We ran RPBE at r2SCAN's lattice on the $\mathrm{As_{N}}$–$\mathrm{P_{N}}$ pair in wurtzite gallium(III) nitride (charge +1, C1 symmetry, local vibrational mode: the 3rd highest of 3, mainly a stretch of Ga-P, in a phonon gap) (remark: its lab check passed, but had no case like this) and found that its harmonic wavenumber ν̃ is 395 cm^-1.

We ran rev-vdW-DF2 on the band of the Si-H stretch of SiH bonded to Ge and two Si (one mode per cell) at the reacting site after the step Ge2H6(g) → Ge2H5* + H* (at the two atoms of one dimer (bare Si and bare Ge)) on otherwise hydrogen-saturated 2×1 silicon (001) surface (in-plane cell area of 2.4 nm²) (remark: the product may have lower forms) and found that its band position (harmonic approximation) is 2078 cm^-1.

We ran PBEsol on the band of the bend of CH bonded to two C and Ru (the 5th highest in wavenumber of 6 such; 7 modes per cell) at the reacting site after the step Ru(EtCp)2 → C14H17Ru* + H* (Ru(EtCp)2 dissociates at a C-H bond of an ethyl's CH3) on (2×2)-O/Ir(111), 0.25 ML in fcc hollow sites (in-plane cell area of 1.0 nm²) (remark: such values missed their lab check in r2SCAN+rVV10; the product may have lower forms) and found that its intensity-weighted band centre (harmonic) is 841 cm^-1.

We ran PBEsol on the band of the O-H stretch of OH bonded to Si (one mode per cell) at the reacting site after the step O-HfCl3* + glycol → O-HfCl2(OCH2CH2OH)* + HCl (earlier: HfCl4 binds at O-H and loses Cl as HCl) on low-cristobalite SiO$_{2}$(101) (single-silanol coverage: 4.9 nm⁻²) (in-plane cell area of 1.6 nm²) (remark: such values missed their lab check in r2SCAN+rVV10; another conformer than in r2SCAN+rVV10; the product may have lower forms) and found that its band position (harmonic approximation) is 3627 cm^-1.

When the band of the symmetric Hf-O stretch of OH bonded to two Hf (mixed with the bend of OH bonded to two Hf; Hf-O stretch of OH bonded to two Hf; 2 modes per cell) at the reacting site after the step O-H* + HfBr4 → O-HfBr3* + HBr on hydroxylated (-111) surface of monoclinic HfO$_{2}$ with 2.3 terminal OH/nm² and 2.3 bridging OH/nm² (in-plane cell area of 1.3 nm²) is calculated with PBEsol (remark: such values missed their lab check in r2SCAN+rVV10; the product may have lower forms; less sure, as it couples to atoms that were held), the intensity-weighted band centre (harmonic) is 480 cm^-1.

When the band of the skeletal bend at C bonded to two C, Mo and N (mixed with the skeletal bend at CH bonded to two C and two Mo; the 2nd highest in wavenumber of 3 such; one mode per cell) at the reacting site after the step aniline → NHPh* + H* (aniline dissociates at a bond to H) on clean Mo(110) (in-plane cell area of 1.1 nm²) is calculated with PBEsol (remark: such values missed their lab check in r2SCAN+rVV10; the product may have lower forms), the band position (harmonic approximation) is 576 cm^-1.

When the band of the bend of NH bonded to two Si (mixed with the wag of NH2 bonded to Si; torsion of NH2 bonded to Si; the lower in wavenumber of 2 such; one mode per cell) at the reacting site after the step Mo(CO)6 → Mo(CO)5* + CO on β-phase Si$_{3}$N$_{4}$ (0001) surface with areal densities of 6.0 NH$_{2}$/nm² and 6.0 NH/nm² (in-plane cell area of 1.5 nm²) is calculated with r2SCAN+rVV10 (remark: such values missed their lab check in r2SCAN+rVV10; the product may have lower forms; less sure, as it couples to atoms that were held), the band position (harmonic approximation) is 722 cm^-1.

When the $\mathrm{C_{As}}$–$\mathrm{Se_{As}}$ pair in ZB gallium(III) arsenide (charge 0, Cs symmetry, local vibrational mode: the highest of 3, mainly a stretch of Ga-C) is calculated with r2SCAN, the harmonic wavenumber ν̃ is 585 cm^-1, the vibrational wavenumber in the harmonic approximation using a cell with 64 sites and a single k point is 575 cm^-1 and the ω$_{harm}$ (¹²C → ¹³C at the defect's C) is 563 cm^-1.